Calculated properties

Compound; Space group; System; Theory; Remark; Calculated band-gap energy [eV]; observed
Sc2RuAu; Fm-3m; -; r2SCAN+rVV10; -; 0.00; -
pyroxene-type GaBiO3; -; -; HSE06+D3; -; 3.13; -
Ni16Sn15GeO48; R3; -; HSE06; -; 3.54; -
Nb3AsTe3; P63/m; -; r2SCAN; -; 0.00; -
K2MgF4; I4/mmm; -; HSE06; -; 8.94; -
CaAl2O4; P6322; -; HSE06; -; 4.84; -
Ruddlesden-Popper ZrSr2O4; I4/mmm, No. 139; -; HSE06; -; 4.74; -
Sm3Rh2Ge3; Cmcm; -; r2SCAN; 4f levels left out; 0.00; -
Ga8Cu7AgO16; P1, No. 1; -; HSE06; -; 1.54; -
W8MgBa7N24; P1, No. 1; -; HSE06; -; 2.22; -
BiGeTe3; R-3, No. 148; start: HSE06; GW (G0W0@HSE06); -; 0.71; -
Pt5Tl2S6; P21/c, No. 14; -; HSE06; -; 1.64; -
SnSe2; P21/c; -; rev-vdW-DF2; -; 0.76; SnSe2 (CdI2 type (C6), P-3m1): band gap 1.0 eV (indirect)
wurtzstannite HgCu2GeS4; -; -; HSE06; -; 1.23; band gap 1.6 eV (high-temperature orthorhombic)
ordered Ta0.5Nb0.5ON; P21, No. 4; -; HSE06; -; 2.88; -
ordered Ba3Ge0.125Si0.875O5; I-4m2, No. 119; -; r2SCAN0; -; 6.01; -
γ-indium(III) selenide; -; -; r2SCAN+rVV10; -; 1.49; band gap 1.81 eV (γ)
kesterite ZnCu2SiTe4; -; -; an optimally tuned hybrid with spin-orbit coupling; -; 1.22; ZnCu2SiTe4 (tetragonal, I-42m): band gap 1.47 eV
In5Lu6BO18; Cm, No. 8; -; r2SCANh; -; 2.48; -
LiSnN; P63mc; -; HSE06; -; 1.38; -
ZnRe2O8 (zinc perrhenate); P-3m1, No. 164; -; HSE06; -; 5.58; -
MgAu2O4; I41/amd; -; r2SCAN+U+rVV10; -; 1.61; -
Zn2SeS; P-4m2; -; DD-r2SCANH with spin-orbit coupling; -; 3.14; -
TlAlF4 (thallium tetrafluoroaluminate); P4/mbm, No. 127; -; HSE06; -; 5.39; -